{"formula": "formation of CuH(SiHCl₂)I from CuI and SiH₂Cl₂ by gas-phase oxidative addition", "xc": "ωB97X-D3(BJ)", "remark": "a species has a lower, rearranged form; a species is a high-lying triplet, not what would really form", "Hirshfeld charge on Cu in the product [e]": 0.32}
{"formula": "formation of CuH(OH)Cl from CuCl and H₂O by gas-phase oxidative addition", "xc": "ωB97X-D3(BJ)", "remark": "a species has a lower, rearranged form; a species is a high-lying triplet, not what would really form", "Hirshfeld charge on Cu in the product [e]": 0.55}